Crystal; Space group; Method; Static permittivity
CsPrCdTe3; Cmcm; r2SCAN and r2SCAN+rVV10; 12.0